{"compound": "a-TiO2 (4.1 OH/nm²)", "system": "TiCl4 adsorbed on a full inhibitor layer of butanethiol (bound by BuSH + OH* → C4H9S* + H2O; 2.7 per nm²), 1.46 nm² supercell", "method": "r2SCAN+rVV10", "remark": "not checked against measurements; one patch of a glass that a learned potential made", "ΔE_ads for the molecularly adsorbed state (negative = stable) [eV]": -1.59}
{"compound": "wurtzite Al0.75Sc0.25N:Si with 6.25% cation-site substitution and 2.08% of cation sites vacant for charge compensation", "system": "σ = 0, Al32Sc12Si3N48 SQS (one configuration), lowest path found for P reversal of 48 f.u., no constraint on the path", "method": "DFT-r2SCAN", "remark": "not checked against measurements", "polarization switching barrier [meV per formula unit]": 67.1}
{"compound": "Cu at the Σ17 (530)[001] symmetric tilt grain boundary in bcc Mo", "system": "substituting for Mo 3.0 Å from the boundary plane, one solute atom per 0.87 nm²", "method": "DFT-r2SCAN", "remark": "this method missed its lab check", "segregation energy ΔE_seg from a bulk Mo substitutional site (negative if bound) [eV]": -0.30}
{"compound": "cubic BP", "system": "carbon incorporated on the boron sublattice (C_B), N_defect = 1e20 cm^-3, charge state +1, free-carrier scattering omitted", "method": "HSE06 (partly with r2SCAN force constants) + T-matrix and Boltzmann transport", "remark": "the same calculation in r2SCAN missed its lab check on dopants that give free carriers", "avg. phonon-defect relaxation rate 1/τ_def (f = 1.5 THz) [ns⁻¹]": 0.0012, "avg. phonon-defect relaxation rate 1/τ_def (f = 2 THz) [ns⁻¹]": 0.0038, "avg. phonon-defect relaxation rate 1/τ_def (f = 3 THz) [ns⁻¹]": 0.022, "avg. phonon-defect relaxation rate 1/τ_def (f = 4 THz) [ns⁻¹]": 0.084, "avg. phonon-defect relaxation rate 1/τ_def (f = 6 THz) [ns⁻¹]": 0.72, "avg. phonon-defect relaxation rate 1/τ_def (f = 8 THz) [ns⁻¹]": 4.4}
{"compound": "alpha-quartz SiO2", "space_group": "P3221", "system": "interstitial Au, charge 0, spin 1/2, about C1 symmetry, nucleus: O with 2 Si at 1.62 to 1.63 Å, 3.07 Å from the atom with the most spin", "method": "DD-PBE0 on HSE06 geometries", "remark": "this charge is never the stable one", "¹⁷O A_iso [MHz]": -12.9, "anisotropic part b of the ¹⁷O hyperfine interaction (A∥ = a_iso + 2b) [MHz]": -1.25, "oxygen-17 quadrupole coupling constant (QCC) [MHz]": -5.57, "atomic spin population (Voronoi partitioning) [electrons]": 0.015}
{"compound": "H-terminated Si(100)-(2×1), one H per dimer atom", "system": "etch step H2O2(g) → H2O (near the surface, with no covalent bond to it) + O (on its neighbour Si and a further Si), with the surface's Si-Si parted (the first reaction of H2O2 near the Si-Si back bond of (*Si)2(*SiH)SiH), 1.18 nm² surface cell", "method": "transition-state theory on r2SCAN+rVV10", "remark": "this method missed its lab check on barriers; another bond may react more easily", "base-10 logarithm of the forward rate per unoccupied site in s⁻¹, from the gas at 1 Torr, 25 °C": -5.3, "base-10 logarithm of the forward rate per unoccupied site in s⁻¹, from the gas at 1 Torr, 250 °C": -2.1, "base-10 logarithm of the forward rate per unoccupied site in s⁻¹, from the gas at 1 Torr, 600 °C": -0.2, "log10(k/s⁻¹) from the adsorbed state at 25 °C": 0.3, "log10(k/s⁻¹) from the adsorbed state at 250 °C": 5.3, "log10(k/s⁻¹) from the adsorbed state at 600 °C": 7.9}
{"compound": "oxygen interstitial in melt-quenched amorphous InGaZnO4 (3 K/ps)", "system": "site forming a peroxide in charge state 0, one O bonded to Zn (2.05 Å) and two In (2.24 and 2.26 Å), the other to two In (2.13 and 2.17 Å)", "method": "HSE06 (relaxed in HSE06)", "remark": "a learned potential made the glass; not checked against measurements, and a related check on crystals missed; one site in one model; includes a lasting rearrangement of the glass", "effective two-electron correlation energy (U_eff) [eV]": -1.04}
{"compound": "bare Cu2O(111) surface", "system": "ordered monolayer of the carboxylic acid C19H38O2 (R-COOH → RCOO* + H*, R = octadecyl, H* on a surface anion)", "method": "optB88-vdW on rev-vdW-DF2 geometries", "remark": "not checked against measurements; a non-stoichiometric surface may be more stable; a small difference, which magnifies errors; at one density or more, not every molecule is bonded to the surface; at one density or more, protons moved, so the layer isn't quite the equation's product; at one density or more, includes a rearrangement of the surface", "incremental reaction energy per added molecule (3.23 → 4.84 nm⁻², negative if exothermic) [eV]": -3.4}